Computed values

Task: estimate the r²SCAN with HSE06 band edges result for interstitial H in Cu2HgSnS4 (I-42m) (in the growth that favours it most).
Answer: midgap formation energy 1.15 eV

Task: estimate the r2SCAN result for a disordered solid solution of Mn0.367Al0.633As (F-43m).
Answer: mean atomic volume 23 Å^3/atom

Task: estimate the r2SCAN result for a disordered solid solution of CuSc0.9In0.1O2 (R-3m).
Answer: mean atomic volume 13 Å^3/atom

Q: What does r2SCAN give for the (10-11) face of MgZn2-type SmRu2 (terminated by a half-occupied layer of Ru over SmRu) (remark: 4f moments left out)?
A: The μ_loc (topmost Ru atoms) is 0.17 Bohr magnetons.

Q: What does r²SCAN+rVV10 with HSE06 band edges give for a missing Te atom in orthorhombic AgInTeSe (I212121) (optimal growth conditions for forming the defect)?
A: The charge-state +2 formation energy (E_F at the VB maximum) is 1.38 eV, the charge-state 0 formation energy (E_F at the VB maximum) is 1.73 eV and the charge-state -2 formation energy (E_F at the VB maximum) is 3.50 eV.

Task: estimate the r²SCAN+rVV10 with HSE06 band edges result for a missing Ga atom in defect chalcopyrite ZnGa2Te4 (2b (0, 0, 0.5)).
Answer: zero-phonon transition energy for electron capture by the q = -2 defect 0.59 eV, E_rel (e⁻ capture at q = -2) 0.18 eV, avg. phonon energy (e⁻ capture at q = -2) 16 meV, Huang–Rhys factor S (lower bound, electron capture, q = -2) 10.8, classical electron capture barrier ΔE_b (initial charge -2) 0.24 eV and PL band maximum ħω_max for radiative capture of a CBM electron in charge state -2 0.41 eV

Q: What does r²SCAN+rVV10 give for a random alloy of CuGaTe0.75Se1.25 (I-42d)?
A: The mixing energy is 17.8 meV atom⁻¹, the enthalpic interaction parameter is 0.152 eV per shared site, the mass density is 5.80 g cm⁻³ and the V/V_Vegard − 1 is 0.1 %.

Q: What does HSE06 give for interstitial O in Mg3HgO4 (Cmmm) (remark: further charges may be stable)?
A: The transition level (2-/0) above E_v is 2.11 eV and the transition level (2-/0) below E_c is 0.03 eV.